Calculated properties

NiCuTe (110) surface (F-43m), 10.2-Å-thick slab / DFT-LDA / WF: 4.9 eV
LaRhAsF (100) surface (P4/nmm), 12.0-Å-thick slab / r²SCAN+SOC / WF: 3.5 eV